BiCl$_6$Li$_2$Tl (R-3), Mg-on-Li substitution, 1 out of 6
functional: DD-RSH-CAM
calculated HOMO-LUMO gap: 2.924 eV
net μ$_{spin}$ per cell: 1 Bohr magnetons
highest spin moment of any atom: 0.413 Bohr magnetons

AuNaO$_8$S$_2$ (P2$_1$/c), neutral O vacancy (site 2 of 4), periodic cell with 48 atoms
functional: HSE06
calculated HOMO-LUMO gap: 3.179 eV

Al$_6$As$_5$Sb (Pm), neutral Al vacancy (site 2 of 6), periodic cell with 24 atoms
functional: HSE06
calculated HOMO-LUMO gap: 0.000 eV

double perovskite AlNbO$_6$Sr$_2$, Sn-on-Nb substitution, 1 out of 4
functional: HSE06
calculated HOMO-LUMO gap: 0.000 eV

Al$_2$Ga$_4$N$_3$P$_3$ (R3)
functional: HSE06
calculated HOMO-LUMO gap: 0.023 eV

WMo2Cr (F-43m), Sb substituting for Cr, 1 in 8
functional: HSE06
remark: doubtful: a hybrid seldom loses a moment, so this one has probably kept a false state from its start
calculated HOMO-LUMO gap: 0.000 eV
net μ$_{spin}$ per cell: 0.000 Bohr magnetons
highest spin moment of any atom: 0.001 Bohr magnetons

stannite Cu$_2$Se$_4$SnZn
functional: GGA-PBEsol
calculated HOMO-LUMO gap: 0.000 eV

Ga6NP3As2 (P1), S substituting for P (site 1 of 3), 1 in 6
functional: HSE06
calculated HOMO-LUMO gap: 0.000 eV

Ga6AlAs6Sb (R3m), neutral Sb interstitial, 42-atom cell
functional: HSE06
calculated HOMO-LUMO gap: 0.000 eV

Zn3MoN4 (Pmn21), C substituting for N (site 2 of 3), 1 in 16
functional: SCAN0
calculated HOMO-LUMO gap: 1.996 eV
net μ$_{spin}$ per cell: 1 Bohr magnetons
highest spin moment of any atom: 0.307 Bohr magnetons

CsRbTl2I4 (P2/m), Hg substituting for Tl (site 1 of 2), 1 in 8
functional: CAM-B3LYP
calculated HOMO-LUMO gap: 3.318 eV
net μ$_{spin}$ per cell: 1 Bohr magnetons
highest spin moment of any atom: 0.527 Bohr magnetons

Ag2HgSiS4 (I-42m), Sb substituting for Hg, 1 in 4
functional: r2SCAN+D3(BJ)-ATM
remark: doubtful: the moment doesn't fit the electron count, so bands are partly filled on this k-mesh
calculated HOMO-LUMO gap: 0.000 eV

AgInTe$_2$ (I-42d), Pb-on-In substitution, 1 out of 8
functional: rev-vdW-DF2
calculated HOMO-LUMO gap: 0.000 eV

BeBr$_3$Cs (Cmc2$_1$), S-on-Br substitution (next to 2 Be), 1 out of 18
functional: DSH
calculated HOMO-LUMO gap: 4.220 eV
net μ$_{spin}$ per cell: 1 Bohr magnetons
highest spin moment of any atom: 0.528 Bohr magnetons

Bi$_2$MgSn (I-42d)
functional: HSE06
remark: doubtful: the k-points may have missed a band edge, or a crossing of bands
calculated HOMO-LUMO gap: 0.020 eV

rosiaite-type MnO$_6$Sb$_2$, Bi-on-Sb substitution, doped with 16.7% bismuth
functional: GAM
calculated HOMO-LUMO gap: 0.598 eV